DFT results

C22H28N6O8Zn (P-1) | r2SCAN+rVV10 | volume per atom 8.5 A^3/atom
intermetallic NbMnCoGa (I-4m2, No. 119) | r2SCAN | volume per atom 13.6 A^3/atom